compound; symmetry; functional; remark; magnetic moment [μB per atom]
V2MnO7; R-3m; r²SCAN+U; -; 0.00
Sr2GaPaO6; P21/c; r2SCAN meta-GGA; -; 0.00
Al2CrS4; P42/mcm; r²SCAN+rVV10; -; 0.00
VAsO4; I41md; r²SCAN+rVV10; -; 0.00
PbPdSm; P-62m; DFT (PBE); 4f moments left out; 0.00
GeP; P4/mmm; r²SCAN+D4; -; 0.00
Sn2Pt13Ir2Hf3; P4mm; DFT (PBE); -; 0.00
Mn2CH2; P-3m1; r2SCAN meta-GGA; -; 0.96
Cd3Tl2Se4; Pmc21; r²SCAN+rVV10; -; 0.00
ordered Mg0.4Cd0.6S; I-4m2; r²SCAN+rVV10; -; 0.00
K3Fe4(PO4)4; P1; r2SCAN meta-GGA; the magnetic order is undecided; 0.30
LuNaTe2; Fd-3m; DFT (PBE); -; 0.00
MnPtF6; Fm-3m; r2SCAN meta-GGA; -; 0.00
MnF2; Pa-3; r²SCAN+U+rVV10; -; 0.00
PdSb2; Pa-3; r²SCAN+rVV10; -; 0.00
Ni6Zn2B; P-3m1; r2SCAN meta-GGA; -; 0.00
Be2GdLaO5; P-1; r2SCAN meta-GGA; -; 0.00
Li5KS3; C2/m; DFT (PBE); -; 0.00
Pb4PdCs2; I4/mcm; r²SCAN+rVV10; -; 0.05
Mg2PtAu3; P4/mmm; r2SCAN meta-GGA; -; 0.00
Sc2MgK2S5; R3m; r²SCAN+rVV10; -; 0.00
FeSr4Se5; C2/m; r2SCAN meta-GGA; -; 0.00
Ir2SnSe5; P2/m; r²SCAN+rVV10; -; 0.00
Fe3Ge2Sb; P6/mmm; DFT (PBE); -; 0.00